DFT results

[DFT-r2SCAN] PtAl₂ [Fm3̄m, No. 225], fluorite-type structure, in tension along [110], other stresses relaxed (remark: past the first instability in r2SCAN): distance between the Pt-Al neighbours that the load stretches most (at 17.5% tensile strain) = 2.794 Å